| Formula | Symmetry | Functional | Spin-splitting energy ΔE (VB) [meV] | Valence-band spin-splitting constant [eV Å] | Conduction-band spin splitting Δ_c [meV] | CB spin-splitting coefficient α [eV Å] |
|---|---|---|---|---|---|---|
| Cd3PI2Br | Pm, No. 6 | r²SCAN with spin–orbit coupling | 0.00 | 0.09 | 0.00 | 0.25 |